Computed values

| formula | symmetry | system | method | remark | result |
|---|---|---|---|---|---|
| rhombohedral Ca₂LaNbO₆ | R3, rhombohedral | F_O, Wyckoff 9b, (x, y, z) = (0.07, 0.67, 0.28) | r²SCAN with HSE06 band edges | further charges may be stable | zero phonon line (hole capture at charge 0) 4.27 eV; relaxation energy (hole capture at charge 0) 0.99 eV; mean phonon energy (hole capture at charge 0) 76 meV; lower bound on the Huang Rhys factor (hole capture at charge 0) 13.1; classical barrier to nonradiative capture (hole capture at charge 0) 2.71 eV; emission peak if radiative (hole capture at charge 0) 3.28 eV |
| stannite Cu2HgSnSe4 | I-42m | neutral Hg vacancy, Hg-rich | r²SCAN | - | unrelaxed formation energy 1.24 eV; change of net moment 0.0 μB |
| orthorhombic UPtGe | Imm2, orthorhombic | (101) surface, terminated by a half-occupied layer of Pt over U | r²SCAN | - | work function 3.90 eV |
| Fe(SeO3)F | P21/c | (010) surface, ending in F (out of O2F) over half a plane of Fe, Se, O, O2F, 2 O (out of O2F) and O, from the bulk band edges | HSE06 | - | ionization energy 9.21 eV |